DFT results

Q: What does HSE06 give for Sc$_{4}$Y$_{4}$As$_{4}$BiSb$_{3}$ (space group No. 160)?
A: The excess enthalpy over a mechanical mixture of R3m ScYAsSb and R3m ScYAsBi is 0.892 meV per atom.